Calculated properties

DFT (PBE) predicts that Pb$_2$AlTaO$_6$ (P4/mmm, No. 123) (biaxially strained by +1% in the (001) plane) (remark: without LO-TO splitting) has a top zone-centre optical mode of 721 cm-1.